First-principles data

r2SCAN ΔSCF on r2SCAN+rVV10 geometries gives a surface Mo atom (bonded to 10 Mo, and to C of the adsorbate; level with the adsorbate-free surface's top heavy atom; one of 2 alike) beside intact adsorbed benzotriazole on bare (110)-oriented molybdenum surface (0.89 nm⁻² coverage) (remark: its lab check passed, but had no case like this) a Mo 3d5/2 core-level binding energy (CLBE, Fermi-level reference, aligned to one measured peak) of 227.63 eV, a Mo 3d5/2 CLS relative to the substrate component of -0.27 eV, a Mo 3d5/2 initial-state shift vs. the substrate line of -0.18 eV and a final-state component of the Mo 3d5/2 CLS (referenced to the substrate line) of -0.09 eV.